Computed values

FeSc2Ge2 [Pbam] was studied in r2SCAN meta-GGA, where its largest spin magnetic moment in an atom-centered sphere equals 2.53 μB, its average spin splitting within 1 eV below the valence band maximum equals 0.053 eV, its average spin splitting in the lowest 1 eV of unoccupied states equals 0.070 eV, its maximum current spin polarization equals 13 % and its energy difference E_non-AM − EAM between the most stable non-altermagnetic and altermagnetic orders equals 12 meV per magnetic atom.
Within r2SCAN+rVV10, C7H6AgN5 [P2_1/c] is found to have an electric field gradient Vzz at Ag of -22.4 ×10²¹ V/m² and a quadrupole asymmetry parameter for silver of 0.74.
Within r2SCAN+rVV10, RhAc2 [R-3m] is found to have a bare Drude plasma energy of 3.64 eV, a smallest principal Drude plasma energy ħω_p of 3.26 eV, a lowest volume plasmon energy Ep of 10.95 eV, a −ε′/ε″ (633 nm) of 0.04, a solar absorptance αs (opaque) of 46 % and a luminous transmittance of a 10 nm thick film of 29 %.
Within r2SCAN meta-GGA, MoIn2O6 [P4_2/mnm] is found to have a mh* (ab plane) of 2.1 mₑ and an effective mass of holes in the c direction of 2.5 mₑ.
CoAlIrO6 [P-31c] was studied in r2SCAN+U, where its magnitude of e²qQ/h at the Al site equals 2.15 MHz, its highest nuclear quadrupole resonance frequency of aluminum equals 0.601 MHz, its electric field gradient Vzz at O equals 6.22 ×10²¹ V/m², its quadrupole asymmetry parameter for oxygen equals 0.17, its magnitude of e²qQ/h at the O site equals 3.85 MHz and its highest nuclear quadrupole resonance frequency of oxygen equals 1.15 MHz.
Within r2SCAN+rVV10, AuBiF8 [P2_1/m] is found to have an elastic stiffness constant C44 of 12.4 GPa, an elastic stiffness constant C55 of 19.9 GPa, an elastic stiffness constant C66 of 14.3 GPa, an elastic stiffness constant C15 of 3.7 GPa, an elastic stiffness constant C25 of -3.5 GPa and an elastic stiffness constant C35 of 4.1 GPa.
Within r2SCAN meta-GGA, Bi3Au8Sr [P3m1] is found to have a cell volume per atom of 22.0 Å³/atom.
Within r2SCAN meta-GGA, LuPrO3 perovskite is found to have an electron DOS mass mde of 3.6 mₑ, a NC (300 K) of 1.7e+20 cm^-3, an energy separation between the two lowest conduction bands of 0.00 eV, a hole effective mass mh* of 2.1 mₑ, an effective hole mass for density of states calculations of 3.4 mₑ and an effective DOS Nv (T = 300 K) of 1.6e+20 cm^-3.
Within r2SCAN meta-GGA, CrMnLaSr3O8 [Amm2] is found to have a Curie point Tc of 171 K, a mean-field critical temperature of 416 K and a paramagnetic Curie–Weiss temperature of -440 K.
Within r2SCAN+rVV10, Pb3Ag2Se4 [C2/m] is found to have an electron occupation of the 4d subshell per silver atom of 9.8, a normalized first moment of the occupied Ag 4d projected density of states about the VBM of -3.70 eV, an electron occupation of the 6s subshell per lead atom of 1.9, a normalized first moment of the occupied Pb 6s projected density of states about the VBM of -7.42 eV, an electron occupation of the 6p subshell per lead atom of 1.6 and an electron occupation of the 4p subshell per selenium atom of 4.7.
NH5VSe2O7 [P2_1/m] was studied in r2SCAN+U, where its mean V spin magnetic moment including the spin polarization it induces equals 1 μB.
InCuZr [Cmcm] was studied in r2SCAN meta-GGA, where its ρλ product along the least favorable axis equals 27.4 ×10⁻¹⁶ Ω m².
ZnAu4Sc2Y [R-3m] was studied in r2SCAN meta-GGA, where its K0 equals 94 GPa.
Within r2SCAN+rVV10, GaBa2AsTe5 [Cmc2_1] is found to have an electron occupation of the 4s subshell per arsenic atom of 1.9, a normalized first moment of the occupied As 4s projected density of states about the VBM of -10.21 eV, an electron occupation of the 4p subshell per arsenic atom of 2.9, a normalized first moment of the occupied As 4p projected density of states about the VBM of -3.62 eV, an electron occupation of the 5s subshell per tellurium atom of 1.8 and a normalized first moment of the occupied Te 5s projected density of states about the VBM of -10.28 eV.
PrDyO4H2 [Pm] was studied in r2SCAN meta-GGA, where its average electron effective mass equals 0.54 mₑ.
Within r2SCAN meta-GGA, Sn3PdRu2Sc3 [P-62m] is found to have a magnitude of e²qQ/h at the Ru site of 119 MHz, a highest nuclear quadrupole resonance frequency of ruthenium of 35.7 MHz, an electric field gradient Vzz at Pd of 7.29 ×10²¹ V/m², a quadrupole asymmetry parameter for palladium of 0.00, a magnitude of e²qQ/h at the Pd site of 116 MHz and a highest nuclear quadrupole resonance frequency of palladium of 34.9 MHz.
BiOS [I4/mmm] was studied in r2SCAN+rVV10, where its mh* (ab plane) equals 0.38 mₑ and its effective mass of holes in the c direction equals 1.2 mₑ.
RuFeRbCl6 [C2] was studied in HSE06 hybrid DFT, where its calculated minimum direct band gap equals 1.05 eV.
Within r2SCAN meta-GGA, CsGdCdO3 [Cmcm] is found to have an electron DOS mass mde of 0.49 mₑ, a NC (300 K) of 8.6e+18 cm^-3, an energy offset of the next same-spin conduction band of 1.06 eV, a hole effective mass mh* of 4.4 mₑ, an effective hole mass for density of states calculations of 9.7 mₑ and an effective DOS Nv (T = 300 K) of 7.6e+20 cm^-3.
Al2Au2Pr [P4/nmm] was studied in r2SCAN meta-GGA, where its mean net atomic charge of Pr from Bader analysis equals 1.61 e, its mean net atomic charge of Au from Bader analysis equals -2.43 e and its mean net atomic charge of Al from Bader analysis equals 1.62 e.
Within r2SCAN meta-GGA, Pd5SbSe [P4/mmm] is found to have an electronic density of states at the Fermi level N(EF) of 0.66 per eV per atom.
TlAlF4 [C2/c] was studied in HSE06 hybrid DFT, where its calculated bandgap equals 5.50 eV.
FeMnCr [P-3m1] was studied in r2SCAN meta-GGA, where its calculated bandgap equals 0.00 eV.
Within r2SCAN+rVV10, Rb2H4TeO6 [C2/c] is found to have a nearest-neighbour bond length d(H–O) of 1.00 Å, a nearest-neighbour bond length d(Te–O) of 1.87 Å and a nearest-neighbour bond length d(Rb–O) of 2.85 Å.
Within r2SCAN meta-GGA, NiMoTiHf [F-43m] is found to have an electron occupation of the 5d subshell per hafnium atom of 3.1, an occupied Hf 5d band centre relative to EF of -2.31 eV, an electron occupation of the 3d subshell per titanium atom of 2.8, an occupied Ti 3d band centre relative to EF of -1.76 eV, an electron occupation of the 4d subshell per molybdenum atom of 5.7 and an occupied Mo 4d band centre relative to EF of -1.70 eV.
Within r2SCAN meta-GGA, Sn2Ag2LaCa2 [R-3m] is found to have a ⟨V_Bader⟩(Ca) of 16.7 Å3, a ⟨V_Bader⟩(La) of 25.2 Å3, a ⟨V_Bader⟩(Ag) of 28.6 Å3 and a ⟨V_Bader⟩(Sn) of 38.1 Å3.
GaYF6 [C2/m] was studied in r2SCAN+rVV10, where its electron occupation of the 2p subshell per fluorine atom equals 5.6 and its normalized first moment of the occupied F 2p projected density of states about the VBM equals -1.55 eV.
V2CoHgO7 [C2] was studied in r2SCAN+U, where its cell volume per atom equals 13.2 Å³/atom.
Within r2SCAN+rVV10, C5H5N2NaO4 [P-1] is found to have a calculated bandgap of 1.94 eV.
Within r2SCAN meta-GGA, SnLaCa2N [P4/mmm] is found to have a magnitude of e²qQ/h at the La site of 137 MHz, a highest nuclear quadrupole resonance frequency of lanthanum of 29.4 MHz, an electric field gradient Vzz at Sn of 1.16 ×10²¹ V/m², a quadrupole asymmetry parameter for tin of 0.00, an electric field gradient Vzz at N of -2.44 ×10²¹ V/m² and a quadrupole asymmetry parameter for nitrogen of 0.00.
Within r2SCAN+rVV10, Sr2KSbCl8 [P2/m] is found to have a magnitude of e²qQ/h at the Sr site of 22.7 MHz, a highest nuclear quadrupole resonance frequency of strontium of 3.55 MHz, an electric field gradient Vzz at Sb of 6.04 ×10²¹ V/m², a quadrupole asymmetry parameter for antimony of 0.02, a magnitude of e²qQ/h at the Sb site of 79.3 MHz and a highest nuclear quadrupole resonance frequency of antimony of 23.8 MHz.
PdNb2Ta7 [P-1] was studied in r2SCAN meta-GGA, where its K0 equals 197 GPa.